Calculated properties

Compound & Space group & Functional & Result & expt. \\
\hline
MoY$_2$O$_5$ & P2/m, monoclinic & r2SCAN & density 5.56 g/cm³; signed distance to the hull of all other phases (positive above) 34 meV/atom; cohesive energy (E$_{coh}$) 6.74 eV atom⁻¹ & - \\
Fe$_3$O$_4$ & Pmma, orthorhombic & r2SCAN+U & density 4.99 g/cm³; signed distance to the hull of all other phases (positive above) 42 meV/atom & Fe3O4 (magnetite, Fd-3m): density = 5 g/cm³ (specific gravity of mineral) \\
Ca2CuIn & I4/mmm & r2SCAN & density 4.21 g/cm³; signed distance to the hull of all other phases (positive above) 136 meV/atom; cohesive energy (E$_{coh}$) 2.85 eV atom⁻¹; DOS at E$_F$ 0.55 per eV per atom & - \\
SrYO$_4$B & P-62m, hexagonal & r2SCAN & density 4.19 g/cm³; cohesive energy (E$_{coh}$) 6.60 eV atom⁻¹ & - \\